First-principles data

Task: estimate the optPBE-vdW result for vanadium on the Ta site (next to 12 Co) in Ta3RhCo8 (P2/m) (substituted fraction x = 1/6).
Answer: density of states within about 0.4 eV of the Fermi level 1.010 states/eV per atom

Q: What does r²SCAN give for Nb on the Rh site (Nb_Rh) in L12 TaRh3 (substituted fraction x = 1/24)?
A: The density of states within about 0.4 eV of the Fermi level is 0.591 states/eV per atom.

Task: estimate the SOGGA result for a neutral missing Y atom (V_Y) in Y2Pd3CuGa4 (P-4m2) (supercell size: 30 atoms).
Answer: density of states within about 0.4 eV of the Fermi level 0.562 states/eV per atom

Task: estimate the r²SCAN result for Mn on the Rh site (Mn_Rh) (12-fold site) in Rh3CuGa4 (C2/m) (substituted fraction x = 1/12).
Answer: density of states within about 0.4 eV of the Fermi level 0.335 states/eV per atom, spin polarisation near the Fermi level 1.64 %, net spin moment of the cell 3.641 μB and largest spin moment on one atom 3.737 μB

Task: estimate the HSE result for Br substituting for B in alpha-MoB2 (P6/mmm) (1 in 16).
Answer: density of states within about 0.4 eV of the Fermi level 0.303 states/eV per atom

Task: estimate the r²SCAN result for Co2In3 (P-3m1).
Answer: density of states within about 0.4 eV of the Fermi level 0.702 states/eV per atom, spin polarisation near the Fermi level -56.32 % and largest spin moment on one atom 1.181 μB

Q: What does r²SCAN+rVV10 give for LaCoRhPt3 (Imma) (remark: not the ground state)?
A: The density of states within about 0.4 eV of the Fermi level is 0.763 states/eV per atom, the spin polarisation near the Fermi level is -19.14 % and the largest spin moment on one atom is 2.190 μB.

Task: estimate the BLYP result for O on the N site (O_N) in Y4N3 (Pm-3m) (substituted fraction x = 1/24) (remark: doubtful).
Answer: density of states within about 0.4 eV of the Fermi level 0.351 states/eV per atom

Task: estimate the GGA-PBEsol result for a neutral missing Mg atom (V_Mg) in SrMg2Au4Al (R-3m) (supercell size: 32 atoms).
Answer: density of states within about 0.4 eV of the Fermi level 0.358 states/eV per atom

Q: What does GGA-PBEsol give for Si on the C site (Si_C) in orthorhombic molybdenum hemicarbide (25% Si substitution)?
A: The density of states within about 0.4 eV of the Fermi level is 0.609 states/eV per atom.

Task: estimate the DFT-LDA result for InSnSb (F-43m) (remark: doubtful).
Answer: density of states within about 0.4 eV of the Fermi level 0.332 states/eV per atom

Task: estimate the r²SCAN+SOC result for Pd3Au3Ag3InSn5 (R3).
Answer: density of states within about 0.4 eV of the Fermi level 0.281 states/eV per atom

Q: What does r²SCAN give for Sc on the Zr site (Sc_Zr) in B1 zirconium(IV) carbide (substituted fraction x = 1/16)?
A: The density of states within about 0.4 eV of the Fermi level is 0.158 states/eV per atom.

Task: estimate the vdW-DF2 result for a neutral F interstitial defect (F_i) in IrCoPbO6 (P312) (supercell size: 27 atoms) (remark: doubtful: the cells may be in different spin or electronic states, so their differences needn't come from the stated change).
Answer: density of states within about 0.4 eV of the Fermi level 0.560 states/eV per atom

Task: estimate the DFT-LDA result for HfMoSi4 (P4/mmm).
Answer: density of states within about 0.4 eV of the Fermi level 0.288 states/eV per atom

Q: What does WC give for PtSTe (P2_1/m)?
A: The density of states within about 0.4 eV of the Fermi level is 0.344 states/eV per atom.